DFT results

At the SevenNet-0 (machine-learned potential) level, RbO2Cl (Cmcm) (-0.5% biaxial strain in the (001) plane) (remark: doubtful: it relaxed to a cell whose proportions differ from the given one's by over 8%) shows an E(ε) − E(0) of 0.091 meV/atom and an average in-plane stress (tensile positive) of -0.134 GPa.